ordered Cd<sub>0.25</sub>Mg<sub>0.5</sub>Zn<sub>0.25</sub>Se<sub>0.25</sub>Te<sub>0.75</sub> (Amm2)
functional: PET-MAD-S 1.6 (machine-learned potential)
polycrystalline shear modulus in the Voigt-Reuss-Hill approximation: 16.33 GPa
E<sub>VRH</sub>: 43.14 GPa
ν<sub>H</sub>: 0.321
aggregate compressional wave velocity V<sub>P</sub>: 3.662 km s⁻¹
polycrystalline transverse sound velocity: 1.881 km s⁻¹
elastic Debye temperature θ<sub>D</sub>: 199.8 K

MgSnTeO<sub>6</sub> (P312)
functional: MACE-MPA-0 (machine-learned potential)
polycrystalline shear modulus in the Voigt-Reuss-Hill approximation: 54.41 GPa
E<sub>VRH</sub>: 140.6 GPa
second-order elastic constant C<sub>11</sub>: 243.6 GPa
second-order elastic constant C<sub>12</sub>: 108.7 GPa
second-order elastic constant C<sub>13</sub>: 56.22 GPa
second-order elastic constant C<sub>33</sub>: 143.3 GPa

Zr<sub>2</sub>PtPdGe<sub>2</sub> (P-6m2)
functional: PET-OMAD-S (machine-learned potential)
polycrystalline shear modulus in the Voigt-Reuss-Hill approximation: 51.43 GPa
E<sub>VRH</sub>: 137.9 GPa
second-order elastic constant C<sub>11</sub>: 275.8 GPa
second-order elastic constant C<sub>12</sub>: 137.1 GPa
second-order elastic constant C<sub>13</sub>: 124.4 GPa
second-order elastic constant C<sub>33</sub>: 127.8 GPa

NbV<sub>2</sub>C<sub>2</sub> (R-3m)
functional: MACE-MPA-0 (machine-learned potential)
polycrystalline shear modulus in the Voigt-Reuss-Hill approximation: 112.5 GPa
E<sub>VRH</sub>: 290.2 GPa
second-order elastic constant C<sub>11</sub>: 420.2 GPa
second-order elastic constant C<sub>12</sub>: 110.4 GPa
second-order elastic constant C<sub>13</sub>: 151.4 GPa
second-order elastic constant C<sub>33</sub>: 401.3 GPa

Mo<sub>2</sub>RhIr (Pmmm)
functional: PET-OMAD-S (machine-learned potential)
polycrystalline shear modulus in the Voigt-Reuss-Hill approximation: 153.6 GPa
E<sub>VRH</sub>: 388.7 GPa
ν<sub>H</sub>: 0.266
aggregate compressional wave velocity V<sub>P</sub>: 5.854 km s⁻¹
polycrystalline transverse sound velocity: 3.307 km s⁻¹
elastic Debye temperature θ<sub>D</sub>: 450.1 K

CaAlSiN<sub>3</sub> (P2<sub>1</sub>)
functional: PET-MAD-S 1.6 (machine-learned potential)
polycrystalline shear modulus in the Voigt-Reuss-Hill approximation: 102.1 GPa
E<sub>VRH</sub>: 255.6 GPa
ν<sub>H</sub>: 0.252
aggregate compressional wave velocity V<sub>P</sub>: 9.746 km s⁻¹
polycrystalline transverse sound velocity: 5.612 km s⁻¹
elastic Debye temperature θ<sub>D</sub>: 817.0 K

Mg2SiGeO6 (C2/m)
functional: rigid-ion Morse (force field)
polycrystalline shear modulus in the Voigt-Reuss-Hill approximation: 72.03 GPa
E<sub>VRH</sub>: 193.3 GPa
highest Γ-point phonon frequency of the simulation cell: 877.2 cm^-1
energy relative to the composition-weighted average of MgSiO<sub>3</sub> and MgGeO<sub>3</sub> in their Cmcm forms: 4.549 meV/atom
ν<sub>H</sub>: 0.342
aggregate compressional wave velocity V<sub>P</sub>: 8.155 km s⁻¹

ordered Hg<sub>0.8</sub>Cd<sub>0.2</sub>Te (I-4m2)
functional: DFT-PBEsol
polycrystalline shear modulus in the Voigt-Reuss-Hill approximation: 13.98 GPa
E<sub>VRH</sub>: 37.74 GPa
second-order elastic constant C<sub>11</sub>: 65.51 GPa
second-order elastic constant C<sub>12</sub>: 24.49 GPa
second-order elastic constant C<sub>13</sub>: 36.25 GPa
second-order elastic constant C<sub>33</sub>: 51.08 GPa
lab value: Hg0.8Cd0.2Te (alloy, F-43m): Young's modulus = 48.1 GPa (single crystal, (111) face, Bridgman-grown)

BaMg2As2 (Fddd)
functional: DFT-PBEsol
polycrystalline shear modulus in the Voigt-Reuss-Hill approximation: 19.54 GPa
E<sub>VRH</sub>: 51.47 GPa
ν<sub>H</sub>: 0.317
aggregate compressional wave velocity V<sub>P</sub>: 4.200 km s⁻¹
polycrystalline transverse sound velocity: 2.174 km s⁻¹

ordered Ca<sub>2</sub>Pd<sub>2</sub>Mg<sub>0.5</sub>Zn<sub>0.5</sub> (C2/m)
functional: PET-OMat-S (machine-learned potential)
polycrystalline shear modulus in the Voigt-Reuss-Hill approximation: 23.76 GPa
E<sub>VRH</sub>: 62.31 GPa
ν<sub>H</sub>: 0.311
aggregate compressional wave velocity V<sub>P</sub>: 4.168 km s⁻¹
polycrystalline transverse sound velocity: 2.183 km s⁻¹
elastic Debye temperature θ<sub>D</sub>: 257.5 K

RbAgH3 (I4/mmm)
functional: PET-OMat-S (machine-learned potential)
polycrystalline shear modulus in the Voigt-Reuss-Hill approximation: 9.48 GPa
E<sub>VRH</sub>: 22.66 GPa
second-order elastic constant C<sub>11</sub>: 25.95 GPa
second-order elastic constant C<sub>12</sub>: -0.01 GPa
second-order elastic constant C<sub>13</sub>: 9.17 GPa
second-order elastic constant C<sub>33</sub>: 24.39 GPa

MgP2O6 (P-31m)
functional: PET-OMAD-S (machine-learned potential)
polycrystalline shear modulus in the Voigt-Reuss-Hill approximation: 114.2 GPa
E<sub>VRH</sub>: 281.5 GPa
second-order elastic constant C<sub>11</sub>: 487.3 GPa
second-order elastic constant C<sub>12</sub>: 149.9 GPa
second-order elastic constant C<sub>13</sub>: 54.87 GPa
second-order elastic constant C<sub>33</sub>: 228.1 GPa